Within hybrid DFT (HSE06), a slab model of the (110) surface of MgYAuCu intermetallic (thickness ~7 Å, Ag replacing the outermost Au atoms) is found to have a work function of 3.32 eV.

Within r²SCAN+SOC, a (001)-oriented surface of ZrPtGa₂ intermetallic in Pnma, orthorhombic (t_film = 4.9 Å) is found to have a D(E) averaged from about 0.2 eV below to about 0.2 eV above E_F of 0.505 states/eV per atom.

MgPt2Al in P4/mmm was studied in optB88-vdW, where its calculated VBM–CBM gap equals 0.00 eV.

the (110) CN₂Nb₂Ti surface in I4/mmm, tetragonal (t_film = 8.7 Å) was studied in DFT (r2SCAN), where its work function equals 3.03 eV.

Within hybrid DFT (HSE06), a neutral missing As atom (VAs) (next to 2 Ga and 2 In) in indium gallium aluminum arsenide (In₂Ga₂AlAs₅) in I4̄m2, tetragonal (30-atom cell, μ_i = μ_i(pure element)) (remark: doubtful: it includes the strain energy of another functional's geometry) is found to have a formation energy of 3.14 eV.

A neutral Xe interstitial defect (Xeᵢ) in ZrPtAl intermetallic in P6̄2c, hexagonal (36-atom supercell) was studied in TM (remark: doubtful: the average over energy may be far from the value at the Fermi level itself, and can even change the other way), where its D(E) averaged from about 0.4 eV below to about 0.4 eV above E_F equals 0.455 states/eV per atom.

Within r²SCAN+D3(BJ)-ATM+SOC, the (101) surface of Sr4SnP in P4/mmm (8.7 Å film) is found to have a D(E) averaged from about 0.2 eV below to about 0.2 eV above E_F of 0.477 states/eV per atom.

Within DFT (r2SCAN), TiPtCoCu intermetallic in P2₁/m, monoclinic (remark: doubtful: the average over energy may be far from the value at the Fermi level itself, and can even change the other way) is found to have a D(E) averaged from about 0.4 eV below to about 0.4 eV above E_F of 0.723 states/eV per atom.

Within HISS, the (100) surface of Mo4Cr3 in I4/mmm (4.5 Å film) (remark: doubtful) is found to have a D(E) averaged from about 0.2 eV below to about 0.2 eV above E_F of 0.650 states/eV per atom.

A neutral missing Co atom (VCo) (next to 2 Ag, 4 Co and 6 Cu) in Co₃Ag₂Cu₃ intermetallic in Cm, monoclinic (24-atom supercell) was studied in DFT (LDA), where its D(E) averaged from about 0.4 eV below to about 0.4 eV above E_F equals 1.018 states/eV per atom, its spin polarization near the Fermi level equals -65.87 %, its net spin magnetic moment per cell equals 12.73 Bohr magnetons and its largest atomic spin magnetic moment equals 1.596 Bohr magnetons.

Within HSE03, a (001)-oriented surface of Rh₂Ni intermetallic in Pmmn, orthorhombic (t_film = 15.5 Å) (remark: doubtful) is found to have a work function of 4.34 eV.

Within DFT (LDA), an Al substitutional on Ni (AlNi) in niobium nickel silicide (NbNi₂Si₂) in I4/mmm, tetragonal (1/10 substitution) is found to have a D(E) averaged from about 0.4 eV below to about 0.4 eV above E_F of 0.423 states/eV per atom.